DFT results

With optB88-vdW//r²SCAN+rVV10, we obtain for HfCl4 adsorbed on a full inhibitor layer of (dimethylamino)trimethylsilane (bound by SiMe3(NMe2) → SiC5H14N* + ½ H2; 1.9 per nm²), less one molecule per cell, on clean (111) surface of iridium (1.59 nm² cell) (remark: not checked against measurements) an adsorption energy for molecular (undissociated) adsorption, negative if favourable of -2.20 eV.
Calculations on the reaction Si-H* + HfCp(NMe2)3 → Si-NMe2* + HfH(C5H5)(NMe2)2 (HfCp(NMe2)3 = (cyclopentadienyl)tris(dimethylamido)hafnium) on (0001) surface of β-Si3N4 bearing 6.0 Si-H bonds and 6.0 NH groups per square nanometer (1.50 nm² cell) with ωB97M-V//r²SCAN+rVV10 (remark: r2SCAN+rVV10 missed its lab check on barriers) yield a surface reaction barrier starting from the adsorbed state of 1.58 eV and a ΔETS (vs. separated reactants) of 0.67 eV.
Calculations on the reaction [C7H5O2]* + Ru(EtCp)2 → EtCp* + [C7H5O2]Ru(EtCp) (Ru(EtCp)2 = bis(ethylcyclopentadienyl)ruthenium) at a full inhibitor layer of benzoic acid (bound by PhCOOH + OH* → C7H5O2* + H2O; 3.4 per nm²) on amorphous SiO2 surface bearing 4.1 OH groups per nm² (1.45 nm² cell) with r²SCAN+rVV10 (remark: not checked against measurements; from a constrained structure, not a true saddle; one patch of a glass that a learned potential made; the slab has a lower form) yield a ΔETS (vs. separated reactants) of 4.58 eV and a surface reaction barrier starting from the adsorbed state of 5.40 eV.
Calculations on the reaction Ta(NMe2)5 → Ta(NMe2)4* + NMe2* (Ta(NMe2)5 = pentakis(dimethylamido)tantalum) on clean c-TaN(100), distorted (1.54 nm² cell) with RPBE//r²SCAN+rVV10 (remark: not checked against measurements; a structure isn't fully relaxed; its electronic state is in doubt; the ideal slab's distortion is peculiar to this cell) yield a ΔE_rxn (separated reactants → adsorbed products) of -0.99 eV.